Computed values

crystal  system  theory  remark  binding energy (positive if bound) relative to 2 separate atoms of interstitial F 6.3 Å into the amorphous InGaZnO4 (Fermi level at the VBM of amorphous InGaZnO4) [eV]  binding energy (positive if bound) relative to 2 separate atoms of interstitial F 6.3 Å into the amorphous InGaZnO4 (Fermi level at mid-gap of amorphous InGaZnO4) [eV]
an O vacancy with added 2 F near the interface of amorphous Al2O3 on amorphous InGaZnO4  6.4 Å into the amorphous InGaZnO4 from interface 1  DFT-r2SCAN  one site in one model; the defect moves or rebonds away from this site; a lower structure may be missing; not checked against measurements  -0.94  0.61